W2TiSe4Te2 (P3m1) | r²SCAN+rVV10 | density: 7.847 g/cm³ | mean distance to the nearest neighbour: 2.610 Å | lattice constant a: 3.398 Å | lattice constant c: 20.88 Å | mean distance from the Ti site to its 6 nearest neighbours: 2.729 Å